Computed values

Compound	Space group	System	Functional	Remark	Result
monoclinic hafnium oxide	-	magnesium–vacancy defect pair (Mg<sub>Hf</sub>–V<sub>O</sub>), charge 0, on the O site with 3 Hf at 2.04 to 2.14 Å, atom: O with 2 Hf at 2.01 to 2.09 Å and 1 Mg at 2.05 Å, 2.1 Å from the defect	r2SCAN meta-GGA	-	net Bader charge on O in the ground state -1.34 e; change in O Bader charge relative to the perfect crystal -0.05 e
amorphous InGaZnO<sub>4</sub> containing an H_i defect	-	q = +1, O–H group with O–Zn = 1.99, 2.04 Å, O–In = 2.15 Å, H···O = 1.57 Å to the next O	r2SCAN meta-GGA	a learned potential made the glass; this method's wavenumbers just missed their lab check	O-H stretching frequency in the harmonic approximation 2860 cm-1; d(O–H) 1.007 Å; Bader net charge on hydrogen 0.62 e
amorphous WO3 with 4.1 OH per nm² (a model of tungsten's native oxide)	-	Mo(CO)6 adsorbed, 1.46 nm² cell	transition-state theory on HSE06-D3(BJ)//r2SCAN+rVV10	not checked against measurements; one patch of a glass that a learned potential made	Arrhenius E<sub>a</sub> for molecular desorption at 250 °C 0.68 eV; log10(k<sub>des</sub>/s⁻¹) for molecular desorption at 150 °C 8.6; log10(k<sub>des</sub>/s⁻¹) for molecular desorption at 250 °C 10.2; log10(k<sub>des</sub>/s⁻¹) for molecular desorption at 350 °C 11.2; log10(k<sub>des</sub>/s⁻¹) for molecular desorption at 450 °C 11.9
H-terminated Si(100)-(2×1), one H per surface dimer atom	-	reaction Si-H* + TiBr4 → Si-Br* + TiHBr3, simulation cell cross-section 1.18 nm²	HSE06-D3(BJ)//r2SCAN+rVV10 with a ωB97M-V cluster correction	not checked against measurements	reaction energy from the separated reactants to the adsorbed products 0.12 eV; net reaction energy with reactants and products at infinite separation 0.66 eV; energy cost of desorbing the volatile by-product 0.54 eV
subsurface interstitial H under the Ir(100) surface	-	1.7 H atoms/nm², most stable site up to 2.15 Å deep	RPBE on rescaled rev-vdW-DF2 geometries	the same calculation in rev-vdW-DF2 missed its lab check on pure metals; the real surface reconstructs, unlike this one	dissociative absorption energy of gaseous H<sub>2</sub> per H atom (negative for exothermic uptake) 1.17 eV
β-Si3N4	P63/m	vacancy of Si next to interstitial H, charge -3, Cs symmetry, atom: the defect's H, with 1 N as neighbours	r2SCAN meta-GGA	-	ω<sub>E</sub> (stiffest axis, all other atoms clamped) 3160 cm-1; Einstein wavenumber along the intermediate principal axis (all other atoms fixed) 1100 cm-1; ν̃_E (softest axis, all other atoms fixed) 637 cm-1
R-stacked bilayer WSe<sub>2</sub> sliding from the AbA BcB to the AbA CaC configuration	-	compressed along the stacking direction at 0.5 GPa, stacking written bottom first, anions in caps	rev-vdW-DF2	not checked against measurements	lattice constant (fixed at the monolayer value) 3.299 Å; change in the electrostatic potential jump, upper minus lower vacuum 120.9 mV; switchable 2D sheet polarization (half the size of the change in dipole per area normal to the plane) 0.535 pC/m; 2D elastic stiffness constant C<sub>11</sub> of the monolayer 124.9 N/m; 2D elastic stiffness constant C<sub>12</sub> of the monolayer 22.6 N/m
reaction MoCpN* → Mo(Cp)* + N* on Mo/N-terminated β-Mo2N(001)	-	-	harmonic transition-state theory on RPBE//rev-vdW-DF2	-	log₁₀ of the forward rate constant k<sub>f</sub> (s⁻¹) at 200 °C 8.0; log₁₀ of the forward rate constant k<sub>f</sub> (s⁻¹) at 300 °C 9.0; log₁₀ of the forward rate constant k<sub>f</sub> (s⁻¹) at 400 °C 9.6; log10 k<sub>b</sub> (s⁻¹ per site, unit coverages) at 300 °C 8.1
Ca adatom on the Ca-terminated C15 Al<sub>2</sub>Ca(111) surface	-	top atoms rearranged into the most stable geometry found in the bulk-terminated surface cell	DFT (PBEsol)	not checked against measurements; this form of the face wouldn't be stable in equilibrium	E<sub>form</sub>^eff (T = 300 °C, vs. bulk crystal at exact stoichiometry) 1.17 eV
bare CoSi2(111), ending in a Si-Co-Si trilayer	-	N atom (bonded to 2 H and C, and to Si of the surface) of intact adsorbed MeNH2, coverage 0.91 per nm²	r2SCAN+rVV10	-	internuclear distance of the nitrogen-hydrogen bond 1.02 Å; internuclear distance of the nitrogen-carbon bond 1.49 Å; adsorbate–surface N–Si bond length 1.94 Å; vertical offset Δz from the highest non-H atom of the pre-adsorption surface 1.8 Å
rutile-structured TiO<sub>2</sub> with 2 aluminum substituted for titanium and 1 missing oxygen atom per 8 formula units	-	(110) film commensurately strained to a IrO<sub>2</sub> substrate, minimum-energy configuration among those examined, Cm symmetry, ideal rutile axes ordered a ≤ b	PBEsol on r2SCAN+rVV10 geometries	not checked against measurements	mean Z*<sub>aa</sub>(O) -2.58 e; average Born dynamical charge of O along b -2.58 e; mean Z*<sub>cc</sub>(O) -2.75 e
Ti(C<sub>2</sub>H<sub>5</sub>)Cl<sub>3</sub> dissociation into TiCl<sub>3</sub> and C<sub>2</sub>H<sub>5</sub> on the Al-terminated (110) surface of γ-TiAl	-	-	harmonic transition-state theory on r2SCAN+rVV10//rev-vdW-DF2	the same calculation in rev-vdW-DF2 missed its lab check on barriers; the energy of spin polarization is rev-vdW-DF2's; the slab's lower magnetic state isn't used	log10 k<sub>b</sub> (s⁻¹ per site, unit coverages) at 300 °C 10.5